DFT results

[DFT (r2SCAN)] non-crystalline InGaZnO4, In atom (with a share of the trapped electrons; neighbours O at 2.11, 2.17 and 2.25 Å; nearest metal Zn at 2.56 Å; 3.93 Å from the defect) at interstitial H (charge -1; as a hydroxyl; nearest metals Ga at 2.3 Å, In at 2.4 Å, Ga at 2.4 Å, Ga at 2.6 Å and In at 3.0 Å) (remark: such values missed their lab check, which had only other elements; a learned potential made the glass; metals trap two of the electrons, and in HSE06 such forms are almost never as stable as charge +1; includes a lasting rearrangement of the glass): indium-115 quadrupolar coupling C_Q = -406 MHz, η (EFG) = 0.41
[r²SCAN+rVV10] few-layer MoS2 (5 layers, stacked AbA BaB AbA BaB AbA), stacking order: bottom → top, anions: uppercase (remark: not checked against measurements): interlayer binding energy per van der Waals gap = 22.36 meV/Å², electrostatic potential step Δφ across the slab (vacuum above minus below) = 0.0 mV, out-of-plane dipole moment per unit area P_2D (positive upward) = 0.000 pC/m
[DFT (r2SCAN)] amorphous In-Ga oxide (In:Ga = 1:1), O atom (neighbours Ga at 1.92 Å (which has 4 O), In at 2.12 Å (5 O), In at 2.15 Å (5 O); 2.53 Å from the defect) at an O vacancy (charge 0; the missing O was bonded to 3 Ga; nearest metals Ga at 1.5 Å, Ga at 1.7 Å, Ga at 2.5 Å, In at 3.0 Å and Ga at 3.3 Å) (remark: such values missed their lab check; a learned potential made the glass; the sign means little, as η is near 1): ¹⁷O QCC (C_Q) = 3.92 MHz, η (EFG) = 0.91
[RPBE//PBE0-D3(BJ)] gas-phase reaction BH2OCH(CH2N(CH3)2)(CH3) → BH2OCHCH2N(CH3)2 + CH3 (remark: not checked against measurements): ΔHr(T = 298 K) = 296.0 kJ mol⁻¹
[r²SCAN+rVV10] Ge(100)-(2×1), with one OH and one H on each dimer, and every OH on the same side of the row, band of the antisymmetric Hf-N stretch of N bonded to two C and Hf (mixed with the rock of CH3 bonded to N; skeletal bend at N bonded to two C and Hf; one mode per cell) at the reacting site after the step O-H* + Hf(NEtMe)4 → O-Hf(NEtMe)3* + HNEtMe, 1.3 nm² cell (remark: the product may have lower forms): harm. freq. = 516 1/cm, harmonic freq. (deuterated, H → D) = 459 1/cm
[DFT (r2SCAN)] zinc and hafnium co-doped zinc blende GaN, 25 at.% Zn and 25 at.% Hf on the cation sublattice, fully relaxed Ga24Zn12Hf12N48 supercell, one special quasi-random structure (remark: not checked against measurements): energy relative to the wurtzite phase = 29.6 meV per formula unit
[r²SCAN ΔSCF on HSE06 geometries] Al2O3 on Al0.25Ga0.75N(0001), Al atom (bonded to 4 O at 1.74 to 1.86 Å; 2.3 Å from the defect's centre; 4.1 Å into the amorphous Al2O3 from the interface at the N face (000-1) of Al0.25Ga0.75N) at an O vacancy (charge 0; 3.2 Å into the amorphous Al2O3 from the interface at the N face (000-1) of Al0.25Ga0.75N) in a stack (remark: atoms' shifts narrowly missed their lab check; one small model of the interface; the glass has partly ordered; the frozen core made Al's shifts 12% off in test molecules; includes this model's interface dipole): Al 2p binding energy minus its average over interior sites of the Al0.25Ga0.75N without the defect = 1.01 eV
[DFT (PBEsol)] perovskite BaTiO3, (110) film at 0% biaxial strain, space group R3m, pseudocubic axes a ≤ b, single domain at 0 K and fixed strain (remark: the same calculation in r2SCAN+rVV10 missed its lab check; the cell is polar, so this may be a frozen ferroelectric's response): static relative permittivity εr (lowest principal value) = 33.7, intermediate principal static dielectric constant = 65.2, static dielectric constant κ along the highest-permittivity principal axis = 66.3
[DFT (PBEsol)] Ruddlesden-Popper Sr5Ti4O13, (001) film at -3% biaxial strain, space group Ccce, the ideal Ruddlesden-Popper cell's axes a ≤ b, single domain at 0 K and fixed strain (remark: the same calculation in r2SCAN+rVV10 missed its lab check): secant permittivity along the film normal between ±1 MV/cm = 105, change in out-of-plane polarization from 0 to 1 MV/cm = 9.20 μC/cm2, volumetric energy storage density (ESD) at 1 MV/cm applied across the film thickness = 4.36 J/cm³
[a mean-field microkinetic model on optB88-vdW//rev-vdW-DF2 (worse than guessing on published processes)] Rh growth on Rh(111) by thermal ALD, half-cycle A: RhH(CO)4, half-cycle B: CH3OH, doses: 10 Pa for 2 s then 100 Pa for 10 s, with 5 s purges (remark: this model missed its lab check; the model has no sink for the precursor's carbon, so any that stays limits growth; unlimited, CVD-like growth from an endless supply of gas, with solid C favoured): net areal density of Rh atoms added per cycle at 100 °C = 24 atoms/nm², net areal density of Rh atoms added per cycle at 200 °C = 16000 atoms/nm², net areal density of Rh atoms added per cycle at 300 °C = 150000 atoms/nm², net areal density of Rh atoms added per cycle at 400 °C = 140000 atoms/nm²
[hybrid DFT (HSE06)] near-interfacial O_i defect in an a-Al2O3/a-InGaZnO4 stack, 0.8 Å into the amorphous InGaZnO4 from interface 1, bonded to 1 O at charge +2, bonded to 1 Al + 1 Ga + 1 Zn at charge -2 (remark: one site in one model; a metastable level; the glass itself may hold the carrier; includes a wider rearrangement of the stack; the defect moves or rebonds away from this site; not converged with the cell's size; this method missed its lab check; includes rebonding): Franck–Condon (vertical) transition level from charge -1 to -2, above Ev of a-InGaZnO4 = 2.08 eV, reorganisation energy released in charge state -2 after vertical charge transition from -1 = 1.37 eV, mass-weighted atomic displacement on charge capture or emission, ΔQ (-1/-2) = 5.2 amu^½ Å
[r²SCAN+rVV10] gadolinium and tantalum co-doped Hf0.5Zr0.5O2, antipolar orthorhombic phase (Pbca), at 3.12% and 3.12% of cation sites, respectively, fully relaxed Hf15Zr15GdTaO64 supercell, one special quasi-random structure: Ta effective coordination number = 6.7, mean interatomic distance from Ta to its bonded neighbors = 2.051 Å, O effective coordination number = 3.4, mean interatomic distance from O to its bonded neighbors = 2.139 Å
[ωB97M-V//ωB97X-D3(BJ)] the gas-phase dissociative electron attachment e⁻ + ScCl2(OiPr) → ScCl2⁻ + OiPr (remark: not checked against measurements): 0 K thermochemical threshold energy = 3.50 eV
[LC-ωPBE-D3(BJ)/SMD//B3LYP-D4] Si-N cleavage reaction in the SiN_x wet etch by aqueous H3PO4 (model cluster Si(NH2)3-NHSi(OH)3), 3 extra explicit H2O, [etchant] = 1 M, associative pathway (remark: this method missed its lab check): relative Gibbs energy of TS4 (Si-N bond breaking, 25 °C, separated reactants set to zero) = -37.4 kJ mol⁻¹, relative free energy of the product complex (PC) at 25 °C, with the sum of the isolated reactants set to zero = -52.8 kJ mol⁻¹
[r²SCAN+rVV10] polar orthorhombic (Pca21) ZrO2 with La on 6.25% of the cation sites, Y on 6.25% of the cation sites and compensating vacancies on 3.12% of the O sites, stress-free, one quasi-random Zr28La2Y2O62 cell, single domain, axis 1 the long one and 3 along the polarization as counted from fluorite (remark: the polar phase is strongly distorted; functionals disagree widely): clamped-ion e33 = 0.47 C m⁻², e33 (internal-strain contribution) = -0.65 C m⁻²
[DFT (r2SCAN)] nickel disilicide (NiSi2) (space group Fm-3m, no. 225), freestanding 1.24 nm (111) film, 12 atomic planes, both surfaces ending in Si 0.78 Å above the adjacent Ni plane as cut, ordered Cl overlayer adsorbed on the upper surface at a coverage of 8 atoms nm⁻²: density of states at the Fermi energy per conductor atom = 0.206 states/(eV atom)
[r²SCAN-D4//ωB97X-D3(BJ)] electron-induced ion-pair dissociation of gaseous CHF2CF2CH2F into CH2F⁺ and CHF2CF2⁻, parent molecule: 1,1,2,2,3-pentafluoropropane (remark: not checked against measurements): 0 K thermochemical threshold energy = 11.55 eV
[r²SCAN+rVV10] Hf0.5Zr0.5O2:Gd,Si (antipolar Pbca, Gd = 6.25% of cations, Si = 3.12% of cations, compensating V_O = 1.56% of O sites), fully relaxed Zr15Hf14Gd2SiO63 supercell, one special quasi-random structure: V per cation = 33.65 Å^3
[HSE06 on r²SCAN+rVV10 geometries] 4L-WS2 (AbA BcB AbA BaB), stacking order: bottom → top, anions: uppercase (remark: not checked against measurements): calculated bandgap energy = 1.73 eV
[optB88-vdW//r²SCAN+rVV10] pristine (100) surface of TiN, MoF6 adsorbed on a full inhibitor layer of 3-hexyne (bound by hexyne → C6H9* + ½ H2; 2.8 per nm²), lateral cell area: 1.78 nm² (remark: not checked against measurements; its electronic state is in doubt): molecular adsorption energy (negative if bound) = -3.24 eV
[r²SCAN-D4//ωB97X-D3(BJ)] the gas-phase dissociative ionization e⁻ + BMeI2 → BI2 + CH3⁺ + 2 e⁻ (remark: not checked against measurements): 0 K thermochemical threshold energy = 14.16 eV
[DD-PBE0 on r²SCAN geometries] strontium interstitial in hydrogenated SiCN glass, 39 at.% hydrogen, charge state q = 0, arithmetic mean over cells (remark: not checked against measurements; the glass is a bond-switching model; a lower path may be missing): Em for migration 10 Å away from the lowest-energy site = 2.66 eV
[rev-vdW-DF2] acetylacetonate (acac) adlayer on Cu(111), 0.9 nm² cell, acac: acetylacetonate (remark: not checked against measurements): mean formation energy per adsorbate at 1.1 per nm², referenced to CH4(g), H2O(g) and H2(g) = 5.02 eV, mean formation energy per adsorbate at 2.2 per nm², referenced to CH4(g), H2O(g) and H2(g) = 4.93 eV, mean formation energy per adsorbate at 3.3 per nm², referenced to CH4(g), H2O(g) and H2(g) = 5.03 eV, mean formation energy per adsorbate at 4.4 per nm², referenced to CH4(g), H2O(g) and H2(g) = 5.29 eV, mean formation energy per adsorbate at 5.5 per nm², referenced to CH4(g), H2O(g) and H2(g) = 5.81 eV
[scalar-relativistic r²SCAN] single gas-phase pair of neutral Ar and Pb atoms, μ < 0 if Pb is δ−, lowest-energy electronic solution found: μ(R = 0.7 Å) = -2.09 D, μ(R = 0.8 Å) = -1.34 D, μ(R = 0.9 Å) = -1.42 D, μ(R = 1 Å) = -2.01 D, μ(R = 1.1 Å) = -2.82 D, μ(R = 1.2 Å) = -3.59 D
[PBEsol on r²SCAN geometries] pristine Al(111), recoil ejection of Al from the surface, kick along the outward normal to the Al atom, which has 9 Al-Al bonds to the surface and is outermost, 0.83 nm² cell at 0 K (remark: the same calculation in r2SCAN missed its lab check on differences between elements' cohesive energies): E_removal (neutral Al to infinite separation, unrelaxed) = 4.41 eV
[DFT (r2SCAN)] amorphous InGaZnO_x (In/Ga/Zn molar ratio 3/1/2), 12 non-hydroxyl O atoms (those within 4 Å of the defect) at interstitial H (charge +1; as a hydroxyl; nearest metals Zn at 2.4 Å, In at 2.5 Å, In at 2.7 Å, Ga at 3.0 Å and In at 3.0 Å) (remark: not checked against measurements; a learned potential made the glass; without the cell's charged background, about 0.2 eV higher per unit of positive charge): mean O 1s binding energy shift in the initial-state approximation, relative to the same atoms without the defect = 0.09 eV
[DFT (r2SCAN)] scandium monosilicide (ScSi) (space group Cmcm, no. 63), Si self-interstitial (Si_i) (remark: this method missed its lab check on diffusion in compounds): Em (∥ a) = 1.49 eV, activation energy for diffusion along a (formation + migration), stoichiometric crystal at 300 °C = 4.82 eV, Em along c = 1.30 eV, Q∥c (formation plus migration), stoichiometric crystal at 300 °C = 4.64 eV
[r²SCAN+rVV10//rev-vdW-DF2] the reaction cyclo[CH2CH2CH2CH2CH]* → cyclo[CH2CH2CH2CHCH]* + H* on Ru(0001) (remark: the same calculation in rev-vdW-DF2 missed its lab check): Ea from the adsorbed reactant = 0.08 eV
[harmonic transition-state theory on r²SCAN+rVV10//rev-vdW-DF2] splitting of chemisorbed SiF2I2 into adsorbed SiFI2 and a fluorine adatom on Si-terminated CoSi2(111) (remark: the same calculation in rev-vdW-DF2 missed its lab check on barriers; the path may rise further; only an estimate, as no saddle converged): log10 kf(200 °C) in s⁻¹ = 2.2, log10 kf(300 °C) in s⁻¹ = 4.0, log10 kf(400 °C) in s⁻¹ = 5.3, log10 kb (s⁻¹ per site, unit coverages) at 300 °C = -3.0, log10 of the reactive uptake coefficient per gas-surface collision at T = 300 °C = -9.1
[DFT (r2SCAN)] amorphous InGaZnO_x (In/Ga/Zn molar ratio 5/1/6), In atom (neighbours O at 2.08, 2.11, 2.14, 2.17 and 2.20 Å; nearest metal Zn at 3.06 Å; 4.86 Å from the defect) at an O vacancy holding one H (charge 0; as H on metal; the missing O was bonded to 2 In and 2 Zn; nearest metals In at 2.0 Å, Zn at 2.0 Å, In at 2.2 Å, Zn at 2.7 Å and Ga at 3.6 Å) (remark: not checked against measurements; a learned potential made the glass; this method's Ga and In couplings were 30 to 70% too small in two measured radicals; the isotropic part lacks core polarization; this form is never the stable one in HSE06): a_iso(¹¹⁵In) = 33.4 MHz, smallest-magnitude eigenvalue of the In-115 hyperfine matrix = 32.2 MHz, ¹¹⁵In A-tensor principal value (middle by absolute value) = 32.2 MHz, strongest principal hyperfine coupling to the indium-115 nucleus = 35.8 MHz
[HSE06 on r²SCAN+rVV10 geometries] 2H-WSe2 (P63/mmc) with As on 2.08% of the Se sites (6.7×10²⁰ cm⁻³), bulk layered crystal, periodic array of neutral dopants, at the undoped r2SCAN+rVV10 lattice, no spin-orbit coupling (remark: not checked against measurements): Fermi level penetration into the valence band (rigid bands of the pure host, same hole density) = 0.295 eV, D(EF) for rigid bands of the pure host at matched hole density = 5.2e+21 per eV per cm³
[RPBE-D3(0) on r²SCAN+rVV10 geometries] HF/SiO2 (single molecule on a pristine free-standing hexagonal bilayer) (remark: r2SCAN+rVV10 missed its lab check on the few such cases measured; partly strain, at r2SCAN+rVV10's lattice constant): relative energy of the membrane-crossing TS (free gas + sheet = 0) = 0.192 eV, energy barrier Eb for crossing the membrane from the physisorption well = 0.365 eV, height of the highest peak of the crossing energy profile above the well within the opening = 0.39 eV